Calculated properties

* α-quartz silica, migration of the S interstitial, q=-2: CCSD(T) embedded in RPA+ (remark: this method missed its lab check) diffusion barrier along [0 0 1] 0.47 eV
* monoclinic CrTeSe4 in C2/m, #12: r²SCAN+rVV10 Φ_monolayer 5.64 eV, net magnetisation M of the isolated layer 2.1 μB per formula unit, monolayer thickness between outermost atomic centers 3.10 Å, basal spacing of the crystal 5.94 Å, minimum interlayer atom–atom distance 3.51 Å
* LiAlTe2 in I-42d, Ni on Li's site: HSE06 trap level E_t − E_v (+/0) 0.77 eV, trap depth E_c − E_t (+/0) 2.31 eV, trap level E_t − E_v (0/−) 2.97 eV, trap depth E_c − E_t (0/−) 0.11 eV
* (100) orthorhombic Eu2Ge surface in Pnma, #62, Eu termination above Eu and 2 Ge: r2SCAN surface formation energy 0.74 J m-2